[DFT (r2SCAN)] amorphous gallium zinc oxide with an atomic Ga:Zn ratio of 2:1, Ga atom (neighbours O at 1.86, 1.91 and 1.92 Å; nearest metal Ga at 2.92 Å; 2.04 Å from the defect) with the most spin in its sphere at an O vacancy holding one H (charge 0; as H on metal; the missing O was bonded to 2 Ga and 1 Zn; nearest metals Ga at 1.8 Å, Ga at 2.0 Å, Zn at 2.4 Å, Ga at 3.6 Å and Ga at 3.6 Å) (remark: not checked against measurements; a learned potential made the glass; it may ionize in a larger cell; this method's Ga and In couplings were 30 to 70% too small in two measured radicals; the isotropic part lacks core polarization; this form is never the stable one in HSE06): isotropic average Tr(A)/3 of the ⁶⁹Ga hyperfine tensor = 3964 MHz, smallest-magnitude principal value of the ⁶⁹Ga hyperfine tensor = 3895 MHz, intermediate-magnitude ⁶⁹Ga A-tensor principal component = 3897 MHz, gallium-69 principal hyperfine parameter A of largest magnitude = 4099 MHz
[r2SCAN ΔSCF on r2SCAN+rVV10 geometries] bare Si0.5Ge0.5(100), with buckled dimers (p(2×2)), surface Si atom (bonded to Si and 2 Ge, and to Cl of the adsorbate; 0.6 Å below the adsorbate-free surface's top heavy atom) beside intact adsorbed AlMe2Cl, coverage 0.82 per nm² (remark: its lab check passed, but had no case like this; one random arrangement of the alloy; at best metastable, as a reacted form is lower): Si 2p3/2 BE (vs. E_vac of the adsorbate-free surface, one-point calibration to experiment) = 104.84 eV, XPS chemical shift of Si 2p3/2 from the substrate component = 0.63 eV, Si 2p3/2 BE shift from the substrate line (initial-state part only) = 0.52 eV, final-state (screening) contribution to the Si 2p3/2 binding energy shift from the substrate line = 0.11 eV
[r2SCAN on rescaled PBEsol geometries] nickel (Fm-3m, cubic), free-standing 0.73 nm thick (110) film, thickness of 6 atomic planes: highest atom-resolved magnetic moment = 0.86 μB, min. on-site moment μ_min (negative if antiparallel to μ_max) = 0.67 μB, signed sum of atomic magnetic moments in the 6-atom cell = 4.48 μB
[HSE06 on r2SCAN geometries] amorphous In-Ga-Zn oxide (In:Ga:Zn = 2:1:2), Zn atom (bonded to 5 O; to 4 O without the defect; 3.53 Å from the defect) at an O vacancy (charge +2; the missing O was bonded to 1 In, 1 Ga and 1 Zn; nearest metals Ga at 1.9 Å, Zn at 2.0 Å, In at 2.6 Å, Ga at 3.3 Å and Ga at 3.3 Å) (remark: such values missed their lab check; a learned potential made the glass; includes a lasting rearrangement of the glass): ⁶⁷Zn quadrupole coupling constant (C_Q) = -10.4 MHz
[r2SCAN+rVV10] layered hexagonal (held flat) AlN with Mg on 8.33% of the cation sites and Hf on 8.33% of the cation sites, clamped to the wurtzite phase's (0001) plane at -1% biaxial strain, one quasi-random Al40Mg4Hf4N48 cell: mean Bader charge on Al atoms = 2.52 e, mean Bader charge on Mg atoms = 1.70 e, mean Bader charge on Hf atoms = 2.32 e, mean Bader charge on N atoms = -2.44 e
[LAK on r2SCAN geometries] amorphous indium gallium oxide with an atomic In:Ga ratio of 1:5, O atom (bonded to 1 In and 2 Ga at 1.84 to 2.26 Å), sample 3, generated by quenching, no defect introduced (remark: such values missed their lab check; a learned potential made the glass): ¹⁷O quadrupolar coupling constant C_Q = 5.74 MHz
[DFT (r2SCAN)] amorphous gallium zinc oxide with an atomic Ga:Zn ratio of 5:1, Ga atom (bonded to 5 O; 3.36 Å from the defect) at an O vacancy (charge +2; the missing O was bonded to 3 Ga; nearest metals Ga at 1.7 Å, Ga at 2.4 Å, Ga at 2.7 Å, Ga at 2.9 Å and Ga at 3.2 Å) (remark: not checked against measurements; a learned potential made the glass; without the cell's charged background, about 0.2 eV higher per unit of positive charge; with the core hole its sign may differ): initial-state chemical shift of the Ga 1s binding energy from its mean in the defect-free film = 0.30 eV, ΔE_B(Ga 1s, initial state) with respect to the same site in the defect-free cell = 0.24 eV
[hybrid DFT (HSE06)] near-interface oxygen vacancy in a-ZrO2/a-SiO2, 4.0 Å into a-ZrO2 from interface 2, 3 Zr neighbors, E_F = E_VBM(a-ZrO2), O2 molecule reference (remark: one site in one model; a nearby site is lower; a lower state of another sort isn't counted; a lower structure may be missing; not checked against measurements): formation energy of the +2 charge state = -0.50 eV